DFT results

r2SCAN and r2SCAN+rVV10 run on MgCaSrP2 (No. 36) finished: highest polar longitudinal optical phonon frequency = 394 cm^-1